Benchmark for Y3Co (Pnma)

Band gap: calculated: HSE06 0.00 eV; BEEF-vdW 0.00 eV; MS1 0.00 eV; PBEsol 0.00 eV; PBE 0.00 eV; r2SCAN 0.00 eV; r2SCAN+rVV10 0.00 eV | experiment: 0 eV (a metal, no gap)